When the reaction HF(g) → HF(surface, split or whole) on NH2/NH3-terminated AlN(0001) (3:1, one ligand on every top Al) after HF adsorption at 4.0 nm⁻² (1.00 nm² surface cell) is calculated with rev-vdW-DF2//r2SCAN+rVV10 (remark: not checked against measurements; the polar slab has an unscreened field), the mean ΔE_rxn from zero up to this coverage is -1.70 eV and the average reaction energy from 2.0 per nm² to this coverage is -1.86 eV.